Computed values

| formula | space group | system | functional | remark | result |
|---|---|---|---|---|---|
| isolated Hg⁰–Hg⁰ atom pair | - | lowest-lying electronic state obtained | scalar-relativistic r²SCAN | - | energy separation of the two lowest-lying electronic configurations found at an internuclear distance of 1.5 Å 0.49 eV; energy separation of the two lowest-lying electronic configurations found at an internuclear distance of 1.6 Å 0.26 eV |
| amorphous InGaZnO4 cooled from the melt at 3 K/ps | - | O atom (bonded to 2 Ga and 1 Zn; 3.94 Å from the defect) at an O vacancy (charge +2; the missing O was bonded to 1 In, 1 Ga and 2 Zn; nearest metals Zn at 2.1 Å, Zn at 2.2 Å, Ga at 2.2 Å, In at 2.3 Å and Ga at 2.9 Å) | HSE06 on r²SCAN geometries | such values missed their lab check; a learned potential made the glass | ¹⁷O quadrupolar coupling constant C_Q -4.72 MHz |
| single gas-phase pair of neutral Sb and Ta atoms | - | lowest-lying state found, central collision (b = 0), energy in the centre-of-mass frame | scalar-relativistic LDA | not checked against measurements; lacks spin-orbit coupling, which matters here | minimum interatomic separation R_min in a collision at 1 eV 1.929 Å; minimum interatomic separation R_min in a collision at 3 eV 1.871 Å; minimum interatomic separation R_min in a collision at 10 eV 1.731 Å; minimum interatomic separation R_min in a collision at 30 eV 1.518 Å; minimum interatomic separation R_min in a collision at 100 eV 1.241 Å |
| SiGe (F-43m) with B on 3.12% of the Ge sites (7.3×10²⁰ cm⁻³) | - | ordered alloy, periodic array of neutral dopants, at the undoped r2SCAN lattice, no spin-orbit coupling | LAK on r²SCAN geometries | not checked against measurements | EV − EF (undoped host with the same number of holes in jellium) 0.289 eV |
| cyclo[C(CH(CH3)2)CH(O)CHC(CH3)CHCH]* → cyclo[C(CH(CH3)2)CH(O)CHC(CH2)CHCH]* + H* on Ru(0001) | - | - | optB88-vdW//rev-vdW-DF2 | the same calculation in rev-vdW-DF2 missed its lab check | Ea from the adsorbed reactant 0.25 eV |
| gaseous Al(CH3)2Cp | - | 10 Pa in 100 Pa N2 | unimolecular rate theory on CCSD(T)//PBE0-D3(BJ) | the same calculation in ωB97M-V missed its lab check on main-group rates | log10 of an upper bound on the total one-step unimolecular decomposition rate in s⁻¹ at 100 °C -26.5; log10 of an upper bound on the total one-step unimolecular decomposition rate in s⁻¹ at 200 °C -17.0; log10 of an upper bound on the total one-step unimolecular decomposition rate in s⁻¹ at 300 °C -10.6; log10 of an upper bound on the total one-step unimolecular decomposition rate in s⁻¹ at 400 °C -6.2; temperature for an upper-limit total one-step unimolecular decomposition rate of 0.01 s⁻¹ 530 °C |
| free-standing ZrO2 slab (parent phase: polar orthorhombic Pca21, orientation: (101), cation layers: 8) | - | polar axis c, with 1 × (3 O replaced by 2 N) on each face per 37 Å² cell, faces named by its polarization as cut | HSE06 on r²SCAN+rVV10 geometries | not checked against measurements | ΔE_bulk of the parent phase relative to the m-phase (P21/c) 62.7 meV per cation |
| tetragonal titanium aluminide | No. 123 | freestanding 3.05 nm thick membrane with (001) surface orientation, made, 15 atomic layers thick, Al-terminated on both sides, indices refer to the four-atom unit cell | PBEsol on rescaled r²SCAN geometries | - | N(EF) 0.910 states/(eV atom) |
| Si | Fd-3m | ordered alloy with B on 1 of 32 Si sites, neutral Si31B cell of symmetry I-43m, in shear on (111) along [11-2], other stresses relaxed | r²SCAN | - | interatomic distance of the Si-Si neighbours stretched most by the load at 17.5% strain in shear 2.418 Å; interatomic distance of the Si-Si neighbours stretched most by the load at 21% strain in shear 2.432 Å; interatomic distance of the Si-Si neighbours stretched most by the load at 24.5% strain in shear 2.443 Å; interatomic distance of the Si-Si neighbours stretched most by the load at 28% strain in shear 2.454 Å; interatomic distance of the Si-Si neighbours stretched most by the load at 31.5% strain in shear 2.467 Å; interatomic distance of the Si-Si neighbours stretched most by the load at 35% strain in shear 2.476 Å |
| orthorhombic HfAl | No. 63 | V(Al) | RPBE + defect scattering theory | not checked against measurements | average residual resistivity per at.% over crystal directions, dilute limit 28.8 μΩ cm per at.% |
| amorphous Al2O3 surface bearing 7.2 OH groups per nm² | - | reaction O-[C3H9Si]* + MoOF4 → O-MoOF3* + [C3H9Si]F at a full inhibitor layer of (dimethylamino)trimethylsilane (bound by SiMe3(NMe2) + H* → SiC3H9* + C2H7N; 2.7 per nm²), less one molecule per cell,, at a gas pressure of 10 Pa, in a 1.11 nm² simulation cell | transition-state theory on rev-vdW-DF2//r²SCAN+rVV10 | not checked against measurements; an unconfirmed saddle; one patch of a glass that a learned potential made; the slab has a lower form; with estimated vibrations | lg(r_net / s⁻¹) per site, competing pathways excluded, T = 250 °C 0.6; lg(r_net / s⁻¹) per site, competing pathways excluded, T = 400 °C 0.2; lg(r_net / s⁻¹) per site, competing pathways excluded, T = 550 °C 0.0 |
| one Zr atom on free-standing monolayer 1H-NbS2 with two S vacancies, one in each face and as close as they can be | - | - | RPBE on rev-vdW-DF2 geometries | the same calculation in r2SCAN+rVV10 missed its lab check; a lower state that displaces an atom of the sheet isn't counted | E_ads at the most favorable site, referenced to the isolated atom, positive for binding 6.62 eV; ΔE at the most stable site, relative to an adatom on the defect-free sheet 0.49 eV |